Calculated properties

compound	symmetry	system	functional	remark	result
SnGe	R-3m	-	PBE+rVV10L	-	density of states within about 0.2 eV of the Fermi level 0.063 states/eV per atom
body-centered cubic V	-	(110) in-plane biaxial strain of +0.5%	DFT (r2SCAN)	-	density of states within about 0.2 eV of the Fermi level 1.665 states/eV per atom; mean Fermi velocity 4.118 10⁵ m/s; energy relative to the unstrained cell 0.295 meV/atom; mean in-plane stress, positive in tension 0.717 GPa
TiPb2TaO6	P4/mmm	at 12 GPa	DFT (PBE)	-	density of states within about 0.2 eV of the Fermi level 0.278 states/eV per atom; spin polarisation near the Fermi level 4.73 %; largest spin moment on one atom 0.099 μB
PbSi₃C₂Ge₂	P3m1	-	GFN1-xTB (tight binding)	-	density of states within about 0.2 eV of the Fermi level 0.207 states/eV per atom
ZrCoN₂	R-3m	-	DFT (PBEsol)	not the ground state	density of states within about 0.2 eV of the Fermi level 0.638 states/eV per atom; mean Fermi velocity 2.835 10⁵ m/s; spin polarisation near the Fermi level 79.58 %; largest spin moment on one atom 0.786 μB
Ag₄Cu₃Al	Pmm2	(100)-plane biaxial strain: +3%, cell clamped out of plane	DFT (LDA)	-	density of states within about 0.2 eV of the Fermi level 0.295 states/eV per atom; energy relative to the unstrained cell 22.83 meV/atom; mean in-plane stress, positive in tension 7.950 GPa
AuCdSb	F-43m	-	PW91	-	density of states within about 0.2 eV of the Fermi level 0.306 states/eV per atom; mean Fermi velocity 8.895 10⁵ m/s
NbAg	P4/mmm	(001) in-plane biaxial strain of -1.5%	LAK	-	density of states within about 0.2 eV of the Fermi level 0.825 states/eV per atom; mean Fermi velocity 5.893 10⁵ m/s
TiTaVSi₆	P2	(100) in-plane biaxial strain of +1%	optB86b-vdW	-	density of states within about 0.2 eV of the Fermi level 0.310 states/eV per atom
MoRuSi	F-43m	-	DFT (LDA)	-	density of states within about 0.2 eV of the Fermi level 0.175 states/eV per atom; mean Fermi velocity 3.755 10⁵ m/s
B2 CdAg	-	-	DFT (LDA)	-	density of states within about 0.2 eV of the Fermi level 0.242 states/eV per atom
ZrAs	Fm-3m	+0.5% biaxial strain in the (001) plane	DFT (PBE)	-	density of states within about 0.2 eV of the Fermi level 0.523 states/eV per atom; mean Fermi velocity 7.081 10⁵ m/s; mean in-plane stress, positive in tension 1.475 GPa
AgCuAl₂	R3m	-	AM05	-	density of states within about 0.2 eV of the Fermi level 0.294 states/eV per atom
Pt6ZnAl	P4/mmm	on the lattice of Pt6ZnSn	WC	-	density of states within about 0.2 eV of the Fermi level 0.828 states/eV per atom
InBNAs	R3m	-	DFT (PBEsol)	-	density of states within about 0.2 eV of the Fermi level 0.039 states/eV per atom; shear modulus (Hill average) 65.94 GPa; Young's modulus (Hill average) 167.4 GPa; elastic constant C11 225.2 GPa; elastic constant C12 66.21 GPa; elastic constant C13 54.27 GPa
AuCu2	P-3m1	-3% uniaxial strain along [0001], other dimensions held	revPBE	-	density of states within about 0.2 eV of the Fermi level 0.287 states/eV per atom; mean Fermi velocity 10.94 10⁵ m/s; uniaxial stress, positive in tension -6.482 GPa
LuLaPCl	R3m	-	DFT (PBEsol)	-	density of states within about 0.2 eV of the Fermi level 0.402 states/eV per atom; mean Fermi velocity 4.950 10⁵ m/s
PbBi₅	P-62m	P = 6 GPa	DFT (PBEsol)	doubtful	density of states within about 0.2 eV of the Fermi level 0.520 states/eV per atom
Pt₂PdNiSi₄	Pm	(001) in-plane biaxial strain of +1.5%	PW91	-	density of states within about 0.2 eV of the Fermi level 0.249 states/eV per atom
L12 YPt₃	Pm-3m	-	vdW-DF-cx	-	density of states within about 0.2 eV of the Fermi level 0.659 states/eV per atom; mean Fermi velocity 4.156 10⁵ m/s; shear modulus (Hill average) 85.06 GPa; Young's modulus (Hill average) 223.2 GPa; elastic constant C11 278.1 GPa; elastic constant C12 158.2 GPa
GaAl	Pm-3m	-	DFT (LDA)	-	density of states within about 0.2 eV of the Fermi level 0.401 states/eV per atom; mean Fermi velocity 15.90 10⁵ m/s
VSn2S6	-	sheet, -1% biaxial strain in its plane	DFT (PBE)	doubtful	density of states within about 0.2 eV of the Fermi level 0.425 states/eV per atom; energy relative to the unstrained cell 1.905 meV/atom; mean in-plane stress, positive in tension -0.867 N/m
rutile MoO2	P42/mnm	at 5 GPa, started as P-421m	DFT (r2SCAN)	-	density of states within about 0.2 eV of the Fermi level 0.198 states/eV per atom; spin polarisation near the Fermi level 100 %; largest spin moment on one atom 1.899 μB
AuIn	Cmmm	P = 6 GPa	PW91	-	density of states within about 0.2 eV of the Fermi level 0.258 states/eV per atom